Computed values

aqueous species FeCl2(H2O)4⁺, octahedral sextet, five unpaired electrons by ωB97M-V/SMD//B3LYP-D4 with no outer waters -> IAO charge on Fe 1.79 e, average intrinsic atomic orbital (IAO) charge per Cl ligand -0.62 e, IAO group charge averaged over the water ligands 0.11 e, max q_IAO(H) 0.445 e, Fe atomic spin density 4.26
aqueous-phase [FeF3(H2O)2]−, trigonal bipyramidal, quintet by ωB97M-V/SMD//B3LYP-D4 with no outer waters -> IAO charge on Fe 1.43 e, average intrinsic atomic orbital (IAO) charge per F ligand -0.85 e, IAO group charge averaged over the water ligands 0.06 e, max q_IAO(H) 0.424 e, Fe atomic spin density 3.76
[FeF2(H2O)4]⁰(aq), octahedral geometry, quintet state by ωB97M-V/SMD//B3LYP-D4 with no outer waters -> IAO charge on Fe 1.42 e, average intrinsic atomic orbital (IAO) charge per F ligand -0.84 e, IAO group charge averaged over the water ligands 0.06 e, max q_IAO(H) 0.426 e, Fe atomic spin density 3.77
[Fe(C2H7O7P2)(H2O)4]2+ cation in aqueous media, octahedral, sextet, ligand bound by 2 phosphoryl O, protonated at alcohol O and phosphoryl O ×3; ligand, in any protonation state: 1-hydroxyethane-1,1-diphosphonate by ωB97M-V/SMD//B3LYP-D4 with no outer waters -> IAO charge on Fe 1.98 e, intrinsic atomic orbital charge on the 1-hydroxyethane-1,1-diphosphonate ligand -0.48 e, IAO group charge averaged over the water ligands 0.12 e, max q_IAO(H) 0.460 e, Fe atomic spin density 4.38
aqueous-phase [Fe(CN)4(H2O)2]−, octahedral, doublet, ligand bound by 4 C; ligand, in any protonation state: cyanide by ωB97M-V/SMD//B3LYP-D4 with no outer waters -> IAO charge on Fe 1.09 e, average net charge per CN ligand from IAO population analysis -0.61 e, IAO group charge averaged over the water ligands 0.18 e, max q_IAO(H) 0.444 e, Fe atomic spin density 1.09
[FeF3(H2O)3]⁰(aq), octahedral sextet, five unpaired electrons by ωB97M-V/SMD//B3LYP-D4 with no outer waters -> IAO charge on Fe 1.96 e, average intrinsic atomic orbital (IAO) charge per F ligand -0.75 e, IAO group charge averaged over the water ligands 0.09 e, max q_IAO(H) 0.436 e, Fe atomic spin density 4.34
[Fe(C2H5NO2)(OH)(H2O)4]2+ cation in aqueous media, octahedral, sextet, ligand bound by 1 carboxyl O, protonated at amine N; ligand, in any protonation state: glycinate by ωB97M-V/SMD//B3LYP-D4 with no outer waters -> IAO charge on Fe 1.91 e, intrinsic atomic orbital charge on the glycinate ligand 0.29 e, IAO group charge averaged over the water ligands 0.09 e, OH ligand charge (IAO) -0.57 e, max q_IAO(H) 0.446 e, Fe atomic spin density 4.31
[Fe(C6H4NO2)(H2O)4]2+ cation in aqueous media, octahedral, sextet, ligand bound by 1 carboxyl O and 1 ring N; ligand, in any protonation state: picolinate by ωB97M-V/SMD//B3LYP-D4 with no outer waters -> IAO charge on Fe 1.95 e, intrinsic atomic orbital charge on the picolinate ligand -0.52 e, IAO group charge averaged over the water ligands 0.14 e, max q_IAO(H) 0.453 e, Fe atomic spin density 4.36